Calculated properties

crystal & space group & system & functional & remark & result \\
\hline
bare monoclinic HfO2(001) & - & surface Hf atom (bonded to 4 O, and to O of the adsorbate; 0.9 Å below the adsorbate-free surface's top heavy atom) beside intact adsorbed H2O2, coverage 0.95 per nm² & PBEsol ΔSCF on r2SCAN+rVV10 geometries & its lab check passed, but had no case like this; the surface is metastable, as it has a lower form; at best metastable, as a reacted form is lower; a bond of the surface opens; less sure for a transition metal in a compound & core-level Hf 4f7/2 binding-energy shift (relative to the substrate's own line) 0.25 eV \\
t-phase HfO$_2$ (space group P42/nmc) with 3.12 cation% Sr and 3.12 cation% W & - & zero stress, one Hf$_{30}$SrWO$_{64}$ special quasirandom structure (SQS) & HSE06 on r2SCAN+rVV10 geometries & not checked against measurements; the tetragonal cell is distorted, and is tetragonal only on average & highest filled level relative to the polar Pca21 phase's (aligned at the anions) -0.15 eV; lowest empty level relative to the polar Pca21 phase's (aligned at the anions) 0.45 eV \\
amorphous In-Ga mixed oxide with a molar In-to-Ga ratio of 1:2 & - & In atom (bonded to 6 O at 2.07 to 2.53 Å), no defects, quench #4 & DFT-r2SCAN & such values missed their lab check, which had only other elements; a learned potential made the glass & quadrupole coupling C_Q of ¹¹⁵In -166 MHz; field-gradient asymmetry η 0.87 \\
ZnInGaO4 & R3m & W on In's site, ordered model, charge +3, no free-carrier scattering, 1e20 defects/cm³ & PBEsol (partly with r2SCAN force constants) + T-matrix and Boltzmann transport & the same calculation in r2SCAN missed its lab check on dopants that give free carriers; the defect's scattering is probably a little low; the change in the bonds probably reaches beyond the atoms calculated; the real, disordered material conducts heat much less well & mean phonon-defect scattering rate from the force-constant change alone (1.5 THz) 48 ns⁻¹; mean phonon-defect scattering rate from the force-constant change alone (2 THz) 200 ns⁻¹ \\
the aqueous oxidation of the Si-H bond of Si(SiH3)F2-H (a cluster model of silicon) by H2O2 with F⁻ & - & 3 further explicit waters, etchant at 1 mol/L, its parts already together, multistep oxidation & r2SCAN-D4/SMD//B3LYP-D4 & this method missed its lab check; the change with temperature is unreliable & log10 of the Eyring rate per bond in s⁻¹ (80 °C, 1 mol/L of preassociated etchant) 6.6 \\
Ho:Hf$_{0.5}$Zr$_{0.5}$O$_2$ in the antipolar Pbca phase, 6.25 cation% Ho, with compensating V_O on 1.56% of O sites & - & zero stress, one Hf$_{15}$Zr$_{15}$Ho$_2$O$_{63}$ special quasirandom structure (SQS) & DFT-PBEsol & not checked against measurements & shortest edge of the pseudocubic cell 5.023 Å; middle edge of the pseudocubic cell 5.086 Å; longest edge of the pseudocubic cell 5.245 Å \\
tetragonal SrTiO3 & I4/mcm & Mn on Ti's site, charge -1, spin 2, about C1 symmetry, nucleus: Ti with 6 O at 1.83 to 2.04 Å, 3.91 Å from the atom with the most spin & PBEsol on HSE06 geometries & hardly checked against measurements for such a metal; some of the distortion may be the host's own & isotropic ⁴⁷Ti hyperfine coupling a -0.81 MHz; axial ⁴⁷Ti hyperfine coupling b (A∥ = a + 2b) -0.30 MHz \\
AlN(0001) with 3/4 ML of F (1 ML = one per top-layer Al atom) & - & surface Al atom (bonded to 3 N, and to N of the adsorbate; 1.7 Å below the adsorbate-free surface's top heavy atom) beside intact adsorbed HNMe2, adsorption density 1.00 nm⁻² & HSE06 ΔSCF on r2SCAN+rVV10 geometries & its lab check passed, but had no case like this; the slab has an unscreened polarization field; the slab's own field lowers the top's lines by roughly 0.55 eV against the substrate's; a bond of the surface opens & core-level Al 2p3/2 binding-energy shift (relative to the substrate's own line) 0.11 eV \\